{"formula": "Pd2GeSi", "sg": "Pmn21", "case": "+0.75% uniaxial strain along [001]", "xc": "DFT-PBE", "density of states N(E) averaged over approximately E_F ± 0.2 eV [states/eV per atom]": 0.275, "strain energy per atom [meV atom⁻¹]": 0.259, "uniaxial stress (tension positive) [GPa]": 0.763}
{"formula": "t-PtBi2", "xc": "DFT-PBE", "density of states N(E) averaged over approximately E_F ± 0.2 eV [states/eV per atom]": 0.420}
{"formula": "YAlS3", "sg": "Pm-3m", "case": "external pressure of 2.5 GPa", "xc": "PW91", "remark": "doubtful", "density of states N(E) averaged over approximately E_F ± 0.2 eV [states/eV per atom]": 0.109}
{"formula": "Au2GeS3", "sg": "Imm2", "xc": "DFT-PBEsol", "density of states N(E) averaged over approximately E_F ± 0.2 eV [states/eV per atom]": 0.249, "energy relative to the Cc phase [meV atom⁻¹]": 25.90}
{"formula": "In2PSb", "sg": "P3m1", "case": "cell parameters taken from In2AsSb", "xc": "DFT-PBE", "remark": "doubtful", "density of states N(E) averaged over approximately E_F ± 0.2 eV [states/eV per atom]": 0.079}
{"formula": "Hf2ZrTiN4", "sg": "R3m", "case": "+0.5% axial strain in the [11-20] direction", "xc": "DFT-PBE", "density of states N(E) averaged over approximately E_F ± 0.2 eV [states/eV per atom]": 0.313}
{"formula": "N2OCl", "sg": "R-3m", "xc": "DFT (LDA)", "density of states N(E) averaged over approximately E_F ± 0.2 eV [states/eV per atom]": 0.568}
{"formula": "CoPd3Ni2", "sg": "Amm2", "xc": "WC", "density of states N(E) averaged over approximately E_F ± 0.2 eV [states/eV per atom]": 1.456, "spin polarization near the Fermi level [%]": -77.99, "largest local spin magnetic moment μ_spin [Bohr magnetons]": 2.013}
{"formula": "Ag2CoSn", "sg": "Fm-3m", "xc": "DFT-r2SCAN", "remark": "doubtful", "density of states N(E) averaged over approximately E_F ± 0.2 eV [states/eV per atom]": 1.284, "average Fermi velocity [10⁵ m/s]": 2.253, "spin polarization near the Fermi level [%]": -80.61}
{"formula": "TiMoRu2", "sg": "P4/mmm", "xc": "DFT-PBEsol", "density of states N(E) averaged over approximately E_F ± 0.2 eV [states/eV per atom]": 0.753, "average Fermi velocity [10⁵ m/s]": 4.357}
{"formula": "inverse Heusler Fe2NiSi", "case": "external pressure of 10 GPa", "xc": "MS2", "density of states N(E) averaged over approximately E_F ± 0.2 eV [states/eV per atom]": 0.543, "average Fermi velocity [10⁵ m/s]": 4.302, "spin polarization near the Fermi level [%]": -26.46, "largest local spin magnetic moment μ_spin [Bohr magnetons]": 2.585}
{"formula": "Ir4PtNi2Al", "sg": "R-3m", "xc": "optB88-vdW", "density of states N(E) averaged over approximately E_F ± 0.2 eV [states/eV per atom]": 1.317}
{"formula": "CoAgInSb", "sg": "Pmn21", "xc": "DFT-PBEsol", "density of states N(E) averaged over approximately E_F ± 0.2 eV [states/eV per atom]": 0.623, "spin polarization near the Fermi level [%]": -18.73, "largest local spin magnetic moment μ_spin [Bohr magnetons]": 0.525}
{"formula": "InGaNAs", "sg": "P3m1", "case": "uniaxial [0001] strain of +3%, laterally clamped", "xc": "PBE+D3(BJ)", "density of states N(E) averaged over approximately E_F ± 0.2 eV [states/eV per atom]": 0.126, "strain energy per atom [meV atom⁻¹]": 9.404, "uniaxial stress (tension positive) [GPa]": 4.815}
{"formula": "Hf2Ti3B2C3", "sg": "Cm", "xc": "DFT-PBE", "density of states N(E) averaged over approximately E_F ± 0.2 eV [states/eV per atom]": 0.307}
{"formula": "Sn2CGe", "sg": "Cm", "xc": "revPBE+D3(BJ)", "density of states N(E) averaged over approximately E_F ± 0.2 eV [states/eV per atom]": 0.076}
{"formula": "face-centered cubic Al", "xc": "DFT (LDA)", "density of states N(E) averaged over approximately E_F ± 0.2 eV [states/eV per atom]": 0.384, "average Fermi velocity [10⁵ m/s]": 14.91, "Voigt–Reuss–Hill shear modulus [GPa]": 34.40, "E_VRH [GPa]": 90.87, "C11 [GPa]": 123.9, "C12 [GPa]": 64.66, "measured": "shear modulus = 25 GPa (approximate), Young's modulus = 70 GPa (thin rod), C11 = 108 GPa (fcc), C12 = 60.9 GPa (fcc, single crystal, 298 K)"}
{"formula": "Fe2Co4PbSi", "sg": "R-3m", "xc": "RPBE", "density of states N(E) averaged over approximately E_F ± 0.2 eV [states/eV per atom]": 0.624, "spin polarization near the Fermi level [%]": -26.61, "largest local spin magnetic moment μ_spin [Bohr magnetons]": 2.743}
{"formula": "WNbS4", "sg": "P-6m2", "xc": "DFT (LDA)", "density of states N(E) averaged over approximately E_F ± 0.2 eV [states/eV per atom]": 0.424}
{"formula": "Ag3In3Bi2", "sg": "Pm", "case": "external pressure of 4.5 GPa", "xc": "DFT-PBEsol", "density of states N(E) averaged over approximately E_F ± 0.2 eV [states/eV per atom]": 0.363}
{"formula": "GaAlBi2", "sg": "R3m", "xc": "DFT-PBE", "remark": "doubtful", "density of states N(E) averaged over approximately E_F ± 0.2 eV [states/eV per atom]": 0.039}
{"formula": "PrCuO2", "sg": "R-3m", "case": "+2% uniaxial strain along [1-100]", "xc": "DFT-PBE", "remark": "doubtful: the cells may be in different spin or electronic states, so their differences needn't come from the stated change", "density of states N(E) averaged over approximately E_F ± 0.2 eV [states/eV per atom]": 1.103, "average Fermi velocity [10⁵ m/s]": 0.596, "strain energy per atom [meV atom⁻¹]": 0.736}
{"formula": "Ti2AlAs3", "sg": "P-6m2", "xc": "DFT-PBEsol", "density of states N(E) averaged over approximately E_F ± 0.2 eV [states/eV per atom]": 0.467}
{"formula": "SnSeTe", "sg": "P3m1", "case": "-2% (0001) biaxial strain", "xc": "DFT (LDA)", "density of states N(E) averaged over approximately E_F ± 0.2 eV [states/eV per atom]": 0.483, "average Fermi velocity [10⁵ m/s]": 5.904}
{"formula": "TaPtGe", "sg": "P4/nmm", "case": "external pressure of 6 GPa", "xc": "DFT-PBEsol", "density of states N(E) averaged over approximately E_F ± 0.2 eV [states/eV per atom]": 0.647}
{"formula": "NbWS2Te2", "sg": "P3m1", "case": "-0.5% axial strain in the [1-100] direction", "xc": "DFT-PBE", "density of states N(E) averaged over approximately E_F ± 0.2 eV [states/eV per atom]": 0.635}
{"formula": "Ge5Si3C2", "sg": "Cm", "xc": "DFT-r2SCAN", "density of states N(E) averaged over approximately E_F ± 0.2 eV [states/eV per atom]": 0.059}
{"formula": "CrTaS2Se2", "sg": "P3m1", "xc": "DFT (LDA)", "density of states N(E) averaged over approximately E_F ± 0.2 eV [states/eV per atom]": 0.516}
{"formula": "HfWN2", "sg": "P-6m2", "case": "-2.4% uniaxial strain along [0001]", "xc": "DFT-PBE", "density of states N(E) averaged over approximately E_F ± 0.2 eV [states/eV per atom]": 0.375, "strain energy per atom [meV atom⁻¹]": 6.742, "uniaxial stress (tension positive) [GPa]": -7.669}
{"formula": "Ge2SiC", "sg": "P3m1", "case": "under biaxial strain of +3% in the (0001) plane, other dimensions fixed", "xc": "RPBE", "remark": "doubtful", "density of states N(E) averaged over approximately E_F ± 0.2 eV [states/eV per atom]": 0.092}
{"formula": "Ca2Pb3Sn3", "sg": "P-4m2", "case": "-1.5% (001) biaxial strain", "xc": "r²SCAN+rVV10", "remark": "doubtful", "density of states N(E) averaged over approximately E_F ± 0.2 eV [states/eV per atom]": 0.416}
{"formula": "BeNi", "sg": "Pm-3m", "xc": "revTPSS", "density of states N(E) averaged over approximately E_F ± 0.2 eV [states/eV per atom]": 0.469, "average Fermi velocity [10⁵ m/s]": 4.521}